Calculated properties

| Formula | Space group | Functional | Volume [Å³/atom] |
|---|---|---|---|
| IrCu4Zn4 | I4/mmm, No. 139 | r²SCAN | 13 |
| AgIBr2 | C2/m | r2SCAN+rVV10 | 30 |
| Mn2AlSi | Pmmm, No. 47 | r²SCAN | 13 |
| FrCuPuS3 | Cmcm, No. 63 | r2SCAN+rVV10 | 27 |